First-principles data

* CuIn4Mg (space group I4/mcm), Ag_Cu, 1-in-4 replacement: PET-OMat-S (machine-learned potential) substitutional energy -0.13 eV
* Ge4Pd3Rh (space group Pm), neutral v_Ge (site 2 of 4), 32-atom supercell, elemental reference states: rev-vdW-DF2 (remark: doubtful: it includes the strain energy of another functional's geometry) formation enthalpy 1.73 eV
* HgS2Zn (space group I-42d): PET-OMAD-S (machine-learned potential) enthalpy of formation -0.50 eV atom⁻¹
* Hf2ZrTiN2 (space group Amm2), (010) surface, 3.7 Å film: r²SCAN surface formation energy 2.43 J m⁻²
* Fe2O9ScSr3 (space group P-3m1), Ba_Sr (site 2 of 2), 1-in-9 replacement: GAM DOS within ~0.4 eV of E_F 0.280 states/eV per atom, spin polarization near the Fermi level 17.21 %, total spin magnetic moment of the cell 21.14 Bohr magnetons, maximum local spin moment 3.079 Bohr magnetons
* Ca2O6PbZr (space group R3): HISS calculated maximum bandgap in the neighbourhood of the Fermi energy 4.874 eV, calculated energy of the lowest unoccupied state relative to the highest occupied state 4.874 eV
* Sr9Sn3O2 (space group P-3m1): GGA-PBEsol Voigt–Reuss–Hill shear modulus 30.69 GPa, modulus of elasticity (Hill average) 72.62 GPa, C11 81.47 GPa, C12 17.89 GPa, C13 15.52 GPa
* Fe3Ni (space group Immm): mBEEF DOS within ~0.2 eV of E_F 0.771 states/eV per atom, Fermi velocity averaged over the Fermi surface 3.358 10⁵ m/s, spin polarization near the Fermi level -64.65 %, maximum local spin moment 2.807 Bohr magnetons
* Ru7Si6Zr4 (space group Im-3m), Ta_Zr, 1-in-8 replacement: HSE (remark: doubtful: it includes the strain energy of another functional's geometry) substitutional energy 1.35 eV
* CdHgS3SeZn2 (space group Cm): MACE-MPA-0 (machine-learned potential) V/N 24.2 Å³ per atom
* AlFe2Ta (space group P4/mmm), neutral Ta_Al, periodic cell with 32 atoms: r²SCAN mean outward displacement of first-shell atoms from the defect site -0.001 angstrom, maximum host-atom displacement Δr_max 0.069 angstrom
* HNiOF (space group R3m), neutral H vacancy, 28-atom cell: LDA+U total spin magnetic moment of the cell 15 Bohr magnetons, maximum local spin moment 1.829 Bohr magnetons
* InAlP2 (space group Pm), C substituting for P (site 1 of 6), 1 in 12: PBEsol+D3 (remark: doubtful: it includes the strain energy of another functional's geometry) substitutional energy 3.03 eV
* TaWN (space group P3m1), (11-20) surface, 7.6 Å film: GGA-PBEsol DOS within ~0.2 eV of E_F 0.733 states/eV per atom
* CoPt3Si8Ti2W2 (space group C2/m): PET-OMat-S (machine-learned potential) incompressibility 166 GPa
* Ge3Ti2Zn (space group Amm2): GGA-PBEsol (remark: without LO-TO splitting) highest-frequency Γ mode without LO–TO splitting 312 cm⁻¹